First-principles data

Ta5Rh [C2/m] by r²SCAN => width of hyperbolic range 0.00 eV, mean interband ε2 from 800 to 2500 nm 49